DFT results

Crystal & Space group & Case & Theory & Remark & Mask-induced best-focus difference between two pitches [nm] & Absorber thickness for OD = 3 at λ = 193 nm [nm] & Dense-line contrast of the mask [%] & Film n at 193 nm & 193 nm k value of the film \\
\hline
IrGdGe$_2$ & Immm, no. 71 & gap: HSE06 & an index that was given by hand & with an index that was given by hand & 12.5 & 57 & 93.4 & 1.10 & 1.95 \\